compound & case & functional & remark & result \\
\hline
La$_2$O$_3$(0001) (hexagonal, hydroxylated, 10.0 OH/nm²) & reaction MoCl5 → MoCl4* + Cl*, 1.20 nm² supercell & HSE06-D3(BJ)//r2SCAN+rVV10 & not checked against measurements; other bonds change too; the slab has a lower form; the surface has many forms, and lower ones may exist & reaction energy before product desorption, relative to the separated reactants -4.92 eV \\
pristine TiN(100) & reaction C2F3O2* → CF3* + CO2 at a full inhibitor layer of CF3COOH (bound by CF3COOH → C2O2F3* + ½ H2; 5.6 per nm²), 1.78 nm² supercell & r2SCAN+rVV10 & this method missed its lab check on layers' densities and losses & reaction energy with products adsorbed 1.95 eV; reaction energy to the separated products 2.49 eV; ΔE$_{des}$ (gaseous product) 0.54 eV \\
amorphous SiO$_2$ with a methylated surface, used as a model of SiOCH, having 2.8 Si-CH$_3$ and 1.4 OH per square nanometer & reaction O-H* + Cu(hfac)2 → O-Cu(hfac)* + Hhfac (Cu(hfac)2 = bis(hexafluoroacetylacetonato)copper), 2.90 nm² supercell & optB88-vdW//r2SCAN+rVV10 & not checked against measurements; one patch of a glass that a learned potential made; the slab may have a lower form & reaction energy from the separated reactants to the separated products 0.11 eV \\
amorphous HfO$_2$ with 6.7 OH per 100 Å² of surface & reaction O-H* + Hf(NO3)4 → O-Hf(NO3)3* + HNO3 at a full inhibitor layer of aniline (bound by aniline + OH* → C6H6N* + H2O; 4.2 per nm²), 1.19 nm² supercell & r2SCAN+rVV10 & not checked against measurements; a surface atom is drawn up, over an unknown barrier; one patch of a glass that a learned potential made & reaction energy from the separated reactants to the separated products 2.21 eV \\
amorphous Al2O3 with 7.2 OH per nm² & reaction C11H19O2* + H2 → Hthd + H* at a full inhibitor layer of 2,2,6,6-tetramethyl-3,5-heptanedione (enol) (bound by Hthd + OH* → C11H19O2* + H2O; 1.8 per nm²), 1.11 nm² cell & ωB97M-V//r2SCAN+rVV10 & r2SCAN+rVV10 missed its lab check on layers' densities and losses; one patch of a glass that a learned potential made; the slab has a lower form & reaction energy before product desorption, relative to the separated reactants 1.84 eV; reaction energy from the separated reactants to the separated products 2.69 eV; ΔE$_{des}$ (gaseous product) 0.85 eV \\
clean copper (111) surface & reaction Ru(chd)(CO)3 → Ru(chd)(CO)2* + CO* (Ru(chd)(CO)3 = tricarbonyl(1,3-cyclohexadiene)ruthenium) at a full inhibitor layer of acetylacetone (enol) (bound by Hacac → C5H7O2* + ½ H2; 2.7 per nm²), 1.48 nm² supercell & r2SCAN+rVV10 & not checked against measurements; the inhibitors move aside, over an unknown barrier & reaction energy before product desorption, relative to the separated reactants -1.24 eV \\
amorphous MoO$_3$ slab with a surface OH density of 4.1 per nm², modeling the native oxide on molybdenum & reaction C6H11* + H2O → C6H12O + H* at a full inhibitor layer of 3-hexyne (bound by hexyne + H* → C6H11*; 2.7 per nm²), 1.46 nm² supercell & r2SCAN+rVV10 & this method missed its lab check on layers' densities and losses; one patch of a glass that a learned potential made & reaction energy from the separated reactants to the separated products 0.58 eV \\
β-Si3N4(0001) with 6.0 OH and 6.0 NH per nm², carrying the product of O-H* + Ru(PhEt)(Et-chd) → O-Ru(PhEt)(Et-chd·H)* & reaction Ru(PhEt)(Et-chd·H)* + H2 → Ru(Et-chd·H)(H2)* + PhEt (with further changes of bonds), 1.50 nm² supercell & optB88-vdW//r2SCAN+rVV10 & not checked against measurements; other bonds change too; the slab has a lower form & reaction energy from the separated reactants to the separated products -0.03 eV \\
clean cobalt (0001) surface & reaction Ru(acac)2(CO)2 → Ru(acac)2(CO)* + CO* (Ru(acac)2(CO)2 = bis(acetylacetonato)dicarbonylruthenium), 1.47 nm² supercell & optB88-vdW//r2SCAN+rVV10 & not checked against measurements & reaction energy before product desorption, relative to the separated reactants -2.80 eV \\
bare c-TaN(100) (distorted) & reaction HfCpCl3 → C5H4Cl3Hf* + H* (by C-H scission, on the surface's metal atoms; HfCpCl3 = trichloro(cyclopentadienyl)hafnium), 1.54 nm² supercell & RPBE//r2SCAN+rVV10 & not checked against measurements; a structure isn't fully relaxed; its electronic state is in doubt; the ideal slab's distortion is peculiar to this cell & reaction energy before product desorption, relative to the separated reactants -1.15 eV \\
Ru(0001), with a quarter layer of O in hcp hollows (2×2) & reaction HfCp(NMe2)3 → Hf(NMe2)3* + C5H5* (HfCp(NMe2)3 = (cyclopentadienyl)tris(dimethylamido)hafnium), 1.01 nm² cell & r2SCAN+rVV10 & not checked against measurements & adsorbed-product state energy with respect to the isolated reactants (with annealing of the surface) -2.83 eV \\
amorphous WO3 with 4.1 OH per nm² (a model of tungsten's native oxide) & reaction MoCl5 → MoCl4* + Cl* at a full inhibitor layer of ethanol (bound by EtOH + OH* → C2H5O* + H2O; 3.4 per nm²), less one molecule per cell,, 1.46 nm² cell & HSE06-D3(BJ)//r2SCAN+rVV10 & not checked against measurements; one patch of a glass that a learned potential made & reaction energy before product desorption, relative to the separated reactants -1.31 eV \\
Ru(0001) surface covered by disordered RuO$_2$ with 3.8 OH/nm² (Ru native-oxide model) & reaction hexyne → C6H10* (in which its C bonds to the surface's O; hexyne = 3-hexyne), 1.57 nm² supercell & RPBE//r2SCAN+rVV10 & not checked against measurements; its electronic state is in doubt; one patch of a glass that a learned potential made & adsorbed-product state energy with respect to the isolated reactants (with annealing of the surface) -1.93 eV \\
OH- and H-passivated Si(100)-(2×1) with one of each on every dimer and the OH groups lined up on a single side of the row & reaction Si-H* + Hf(NEtMe)4 → Si-Hf(NEtMe)3* + HNEtMe (Hf(NEtMe)4 = tetrakis(ethylmethylamido)hafnium), 1.18 nm² supercell & rev-vdW-DF2//r2SCAN+rVV10 & not checked against measurements & reaction energy before product desorption, relative to the separated reactants -0.46 eV; reaction energy from the separated reactants to the separated products -0.19 eV; ΔE$_{des}$ (gaseous product) 0.27 eV \\
clean tungsten (110) surface & reaction HfCl4 → HfCl3* + Cl* at a full inhibitor layer of aniline (bound by aniline → C6H6N* + ½ H2; 2.7 per nm²), 1.48 nm² supercell & optB88-vdW//r2SCAN+rVV10 & not checked against measurements & reaction energy before product desorption, relative to the separated reactants -1.03 eV \\
clean platinum (111) surface & reaction Hf(NMe2)4 → C8H23HfN4* + H* (by C-H scission; Hf(NMe2)4 = tetrakis(dimethylamido)hafnium) at a full inhibitor layer of butanal (bound by butanal → C4H7O* + ½ H2; 5.4 per nm²), 1.67 nm² supercell & r2SCAN+rVV10 & not checked against measurements; a product has no bond to the surface, and might desorb; the inhibitors move aside, over an unknown barrier; the reference layer relaxed to a lower form & reaction energy before product desorption, relative to the separated reactants 0.42 eV \\
wurtzite CoO(0001) with 5.7 bridging OH per nm² (a model of cobalt's native oxide) & reaction O-[C6H11]* + Hf(NMe2)4 → O-Hf(NMe2)3* + [C6H11]NMe2* (Hf(NMe2)4 = tetrakis(dimethylamido)hafnium) at a full inhibitor layer of 3-hexyne (bound by hexyne + H* → C6H11*; 2.8 per nm²), less one molecule per cell,, 1.40 nm² cell & HSE06-D3(BJ)//r2SCAN+rVV10 & not checked against measurements & reaction energy before product desorption, relative to the separated reactants -0.60 eV \\
amorphous InGaZnO$_4$ with 6.9 OH per 100 Å² of surface & reaction O-H* + Ru(EtCp)2 → O-Ru(EtCp)* + EtCpH (Ru(EtCp)2 = bis(ethylcyclopentadienyl)ruthenium) at a full inhibitor layer of aniline (bound by aniline + OH* → C6H6N* + H2O; 4.3 per nm²), less one molecule per cell,, 1.16 nm² supercell & r2SCAN+rVV10 & not checked against measurements; a spectator ligand has slipped on or left its metal; one patch of a glass that a learned potential made; the slab has a lower form & reaction energy before product desorption, relative to the separated reactants 2.32 eV \\
Si-OH/Ge-H-terminated Si$_{0.5}$Ge$_{0.5}$(100), every dimer having OH on its Si and H on its Ge, on alternate sides of the row & reaction O-H* + MoO2Cl2 → O-MoO2Cl* + HCl, 1.22 nm² supercell & HSE06-D3(BJ)//r2SCAN+rVV10 & not checked against measurements; one random arrangement of the alloy & reaction energy before product desorption, relative to the separated reactants -0.66 eV; reaction energy from the separated reactants to the separated products -0.55 eV; ΔE$_{des}$ (gaseous product) 0.11 eV \\